Computed values

1. cyclo[C(CH2CH3)CH2CH2CH2CH]* + * → cyclo[C(CH2CH3)CH2CH2CHCH]* + H* over Rh(100): RPBE//rev-vdW-DF2 (remark: not checked against measurements) ΔrE for separately adsorbed species -0.28 eV
2. step Ta(CH2)* → Ta* + CH2* on the N-terminated ε-TaN(10-11) face: rev-vdW-DF2 (remark: this method puts whole depositions too far uphill) ΔrE for separately adsorbed species 0.36 eV
3. MoNBr* + H* → MoN* + HBr* on the Mo/N-terminated β-Mo2N(001) surface: rev-vdW-DF2 (remark: this method puts whole depositions too far uphill) ΔrE for separately adsorbed species 2.63 eV
4. otherwise clean GaAs(110), reaction CH3* + H* → CH4(g) (recombinative desorption) at two top atoms that face each other across a trough (Ga-CH3 and As-H), 1.35 nm² cell: r2SCAN+rVV10 (remark: not checked against measurements) overall reaction energy, products separated -0.57 eV, reaction energy to the adsorbed products, before desorption -0.75 eV, desorption energy of the gaseous product 0.18 eV
5. (101) surface of α-cristobalite SiO2 with 4.9 fluorine atoms per square nanometer, etch step (*O)2SiF2 + CF3(g) → (*O)SiF2• + *OCF3 (CF3• breaking the Si-O back bond, from the O side; once the site has reacted with 1 HF), supercell cross-section 1.63 nm²: HSE06-D3(BJ)//r2SCAN+rVV10 (remark: not checked against measurements; other bonds change too) energy of the product state with respect to the non-interacting reactants 0.07 eV
6. step in which adsorbed CHCCHCHCCH2C and adsorbed O react to give adsorbed CCH2CCHCHCC and adsorbed OH on Ir(100): optB88-vdW//rev-vdW-DF2 (remark: not checked against measurements) ΔrE for separately adsorbed species 0.30 eV
7. surface reaction cyclo[CH(SiCl)CHCHCHCH](ads) → Cp(ads) + SiCl(ads) on Si-terminated HfSi(210) (b < c < a setting): r2SCAN+rVV10//rev-vdW-DF2 (remark: not checked against measurements) ΔrE for separately adsorbed species -0.17 eV
8. the reaction SiI3OCH(CH2N(CH3)2)(CH3)* → dmap* + SiI3* on Ni/Si-terminated NiSi(010) (axes b < a < c), dmap: 1-dimethylamino-2-propoxide: optB88-vdW//rev-vdW-DF2 (remark: not checked against measurements; the surface itself rearranges; an adsorbate has partly split) ΔrE for separately adsorbed species -1.51 eV
9. CF2O* → CFO* + F* on Pt(111): optB88-vdW//rev-vdW-DF2 (remark: not checked against measurements) ΔrE for separately adsorbed species -0.02 eV
10. (001)-(2×1) surface of Ge, clean away from the reaction site, reaction CH(CH3)2* → H* + C3H6(g) (β-hydride elimination; the group's β H atom goes to a surface Ge atom that is two bonds from its site) at the two atoms of one dimer (Ge-CH(CH3)2 and Ge-H), periodic surface cell, 2.56 nm²: HSE06-D3(BJ)//r2SCAN+rVV10 (remark: not checked against measurements) overall reaction energy, products separated 2.04 eV, reaction energy to the adsorbed products, before desorption 1.15 eV, desorption energy of the gaseous product 0.90 eV
11. surface decomposition of MoO2Br2* to MoOBr2* + O* on the Si termination of Mo5Si3(110): r2SCAN+rVV10//rev-vdW-DF2 (remark: this method puts whole depositions too far uphill) ΔrE for separately adsorbed species -1.10 eV
12. hydroxylated m-HfO2(-111) (2.3 terminal OH nm⁻², 2.3 bridging OH nm⁻²), reaction O-H* + O-Zr(OH)3* → (O)2Zr(OH)2* + H2O (condensation; following O-H* + ZrCl4 → O-ZrCl3* + HCl and then O-ZrCl3* + H2O → O-ZrCl2(OH)* + HCl and then O-ZrCl2(OH)* + H2O → O-ZrCl(OH)2* + HCl and then O-ZrCl(OH)2* + H2O → O-Zr(OH)3* + HCl; the grafted Zr is bonded to two O and one OH of the surface), periodic surface cell, 1.31 nm²: HSE06-D3(BJ)//r2SCAN+rVV10 (remark: not checked against measurements) overall reaction energy, products separated 2.06 eV, energy of reaction to the separated products, best of the sites examined 1.81 eV, reaction energy to the adsorbed products, before desorption 0.84 eV, desorption energy of the gaseous product 1.22 eV
13. the reaction CH3CHCH* → CH3CCH* + H* on Al/Cu-terminated η2-CuAl(001) (axes b < c < a): RPBE//rev-vdW-DF2 (remark: not checked against measurements) ΔrE for separately adsorbed species 0.21 eV
14. amorphous Si-O-C network in which 9% of the atoms are C and none are H (model stoichiometry Si42C10O64), reaction Si-C + CH3OH → Si-OCH3 + H-C of one molecule with one Si-C bond, r(Si–C) = 2.05 Å, one bond selected for low ETS, attacked Si CN = 2 (O) + 2 (C), leaving C CN = 4 (Si), θ(Si–C–Si) = 100°/101°/113° to this bond: r2SCAN+rVV10 (remark: this method missed its lab check on reaction energies; the glass is a bond-switching model) ΔrE relative to the infinitely separated molecule and glass, negative if exoergic -1.00 eV
15. bond-breaking step N2H4* → NH2NH* + hydrogen adatom on ruthenium (0001) with a preadsorbed CH2CHCHCH2 density of 2.0 nm⁻², cell cross-section 1.02 nm^2: RPBE//rev-vdW-DF2 (remark: not checked against measurements) ΔrE for separately adsorbed species -0.61 eV
16. clean (10-10) facet of AlN, etch step *NH2 + *NH → *N + NH3(g) (NH3 forming from NH2 and a neighbouring NH; once the site has reacted with 3 HBr), supercell cross-section 0.93 nm²: r2SCAN+rVV10 (remark: not checked against measurements; the initial surface may have a lower form) ΔE for the reaction giving separated products 4.42 eV, reaction energy to the adsorbed products, before desorption 2.83 eV
17. SiN:H (Si-rich, amorphous, H content 13 at.%, model Si52N56H16), reaction Si-N + HCl → Si-Cl + H-N of one molecule with one Si-N bond, at one 1.76 Å bond selected for its low-energy transition state, attacked Si coordinated to 3 N and 1 Si, leaving N to 3 Si at 106° and 117° to that bond: PBE0-D3(BJ) on r2SCAN+rVV10 geometries (remark: the same calculation in r2SCAN+rVV10 missed its lab check on reaction energies; the glass is a bond-switching model; the attacked bond doesn't fully break) ΔrE relative to the infinitely separated molecule and glass, negative if exoergic -0.52 eV
18. surface reaction cyclo[C(CH2)CHCCHCH]* -> cyclo[C(CH2)CCCHCH]* + H* on the (110) face of D0₂₃ ZrAl3, Al-terminated: optB88-vdW//rev-vdW-DF2 (remark: not checked against measurements) ΔrE for separately adsorbed species -0.17 eV
19. reaction Sc(Me-amd)2* + H* → Sc(Me-amd)* + HMe-amd* on Sc/Si-terminated ScSi(010) (axes c < a < b), HMe-amd: N,N'-dimethylacetamidine, Me-amd: N,N'-dimethylacetamidinate: r2SCAN+rVV10//rev-vdW-DF2 (remark: this method puts whole depositions too far uphill) ΔrE for separately adsorbed species 2.53 eV
20. mono-F-terminated Si(100)-(2×1) (one F bonded to each dimer atom), etch step (*Ge)(*Si)(*SiF)SiF + F(g) → Si-F-Si, with the radical bridging the two atoms whose bond has parted (F• breaking the Si-Si dimer bond; Ge in place of one of the site's Si neighbours), 1.18 nm^2 surface supercell: r2SCAN+rVV10 (remark: not checked against measurements; its electronic state is in doubt) reaction energy ΔEr from the isolated reactants to the product -3.84 eV
21. Si0.5Ge0.5(100)(2×1) with two Cl per dimer (one on each atom), etch step (*Ge)(*Si)SiCl2 + HCl(g) → (*Ge)SiCl3 + *SiH (HCl breaking the Si-Si back bond; once the site has reacted with 1 HCl), supercell cross-section 1.22 nm²: HSE06-D3(BJ)//r2SCAN+rVV10 (remark: not checked against measurements; includes the strain of a crowded layer; one random arrangement of the alloy; other bonds change too) energy of the product state with respect to the non-interacting reactants -0.64 eV
22. reaction Mo(CH2CHCH2)Cp(CO)2* → MoCp(CO)2* + CH2CHCH2* on Mo(111): rev-vdW-DF2 (remark: this method puts whole depositions too far uphill) ΔrE for separately adsorbed species -0.61 eV
23. a-MgAl2O4, reaction Al-O + HF → Al-F + H-O of one molecule with one Al-O bond, one reaction site chosen for a low transition state: 1.84 Å bond, attacked Al 5-fold coordinated by O, leaving O linked to 2 Al and 1 Mg, making angles of 94° and 141° with the bond: r2SCAN+rVV10 (remark: this method missed its lab check on reaction energies; a learned potential made the glass; other bonds change too; the search is unsure in glasses with a metal; the attacked bond doesn't fully break) ΔrE relative to the infinitely separated molecule and glass, negative if exoergic -1.42 eV
24. the reaction HfHNF* → HfHN* + F* on Hf/N-terminated HfN(100): r2SCAN+rVV10//rev-vdW-DF2 (remark: this method puts whole depositions too far uphill) ΔrE for separately adsorbed species 0.45 eV